{"compound": "Al2O4Pb", "space_group": "#11", "method": "AM05", "calculated minimum direct band gap [eV]": 2.824}